r²SCAN gives the (001) surface of NbMn4P2 (space group P42/mnm) (5.4 Å film) a surface formation energy of 2.9 J m-2.
HSE gives Y₂Sc₃ (space group I4/mmm) a theoretical energy band gap of 0.0 eV.
r²SCAN gives Sr₂IrBiO₆ (space group P1̄) (remark: not the ground state; doubtful) a density of states N(E) averaged over approximately E_F ± 0.4 eV of 0.306 states/eV per atom, a spin polarisation in the vicinity of the Fermi level of -70.38 %, a VRH shear modulus G of 36.10 GPa, a modulus of elasticity (Hill average) of 99.32 GPa, a highest Γ-point phonon frequency of the simulation cell of 661.3 cm-1 and a maximum local spin moment of 0.976 μB.
r2SCAN+D3(BJ) predicts that In₂Al₂Te₅S (space group Cm) has an electron effective mass m* of 0.55 mₑ.
HISS gives the (100) surface of YPt3As (space group I4mm) (10.0 Å film) a theoretical energy band gap of 0.0 eV.
HISS predicts that half-Heusler ZrPdGe (110) (8.6 Å thick layer) has an ionization energy of 4.1 eV.
r2SCAN+SOC gives Y₂HfIr₃ (space group P4/mmm) a density of states N(E) averaged over approximately E_F ± 0.4 eV of 0.466 states/eV per atom.
r2SCAN+rVV10 gives Sn_P (next to 4 Ga) in Ga₂Al₄N₃P₃ (space group P3m1) (1/12 substitution) (remark: doubtful) an energy of substitution of 2.8 eV.
r2SCAN+D3(BJ) predicts that Hf2Zr2VSe10 (space group C2/m) has a net spin moment of 0.1 μ_B/atom.
EAM (force field) gives Ta10CuPd (space group P-1) a polycrystalline shear wave velocity of 1.936 km/s and a Debye temperature Θ_D from the average sound velocity of 249.2 K.
GGA-PBEsol predicts that the (001) surface of RhAsP (space group P21/c) (5.5 Å film) (remark: doubtful) has a work function Φ of 4.8 eV.
optB86b-vdW predicts that neutral Li_Ba (site 1 of 2) in LiBa₃Nb₂O₉ (space group P3̄m1) (45-site supercell, all Δμ = 0 relative to the elemental phases) (remark: doubtful: it includes the strain energy of another functional's geometry) has a formation energy E_f of 5.3 eV.
HSE predicts that In4GaP4Sb (space group Imm2) (remark: doubtful) has a m_h* (harmonic average over directions) of 0.176 mₑ.
r²SCAN gives neutral La_Ca in CaLa₂SbN (space group P4/mmm) (cell size N_atoms = 40) a density of states N(E) averaged over approximately E_F ± 0.4 eV of 0.616 states/eV per atom.
r2SCAN+D3(BJ)-ATM predicts that neutral v_In (site 1 of 4) in In₄Ga₃AlP₈ (space group Pm) (cell size N_atoms = 32) has a theoretical E_gap (HOMO-LUMO) of 0.000 eV.
SOGGA predicts that Zr_Ta in TaP (space group I4₁md) (1/18 substitution) has an energy of substitution of -0.4 eV.
r²SCAN gives Sn_Mg (4-fold site) in Ba₂Mg₃In₄Al (space group C222) (1/9 substitution) a density of states N(E) averaged over approximately E_F ± 0.4 eV of 0.396 states/eV per atom.
r²SCAN predicts that LaYNi₄Sn₂ (space group P6̄m2) has a theoretical energy band gap of 0.0 eV.
r²SCAN predicts that HfZr₃Ti₂Ni₂ (space group I4mm) has a density of states N(E) averaged over approximately E_F ± 0.4 eV of 1.052 states/eV per atom and a mixing energy relative to Hf₂TiNi and Zr₂TiNi in the P4/mmm structure of -0.020 meV atom⁻¹.
HSE predicts that the (010) surface of In3GaN2As2 (space group Cm) (7.7 Å film) has a conduction band minimum below the vacuum level of 4.1 eV.
LDA predicts that a neutral Sn vacancy in AgAu3Sn (space group C2/c) (30-atom cell) has a density of states N(E) averaged over approximately E_F ± 0.4 eV of 0.299 states/eV per atom.
GGA-PBEsol predicts that neutral W_Pt (site 1 of 2) in WMo₅Ir₄Pt₂ (space group Pmm2) (cell size N_atoms = 48) has a density of states N(E) averaged over approximately E_F ± 0.4 eV of 0.672 states/eV per atom.
HSE predicts that Ca₂CdAg (space group P4/mmm) has a volume of 28 A^3/atom.
GGA-PBEsol gives the (11-20) surface of AlB2 (space group P6/mmm) (6.0 Å film) a density of states N(E) averaged over approximately E_F ± 0.2 eV of 0.244 states/eV per atom.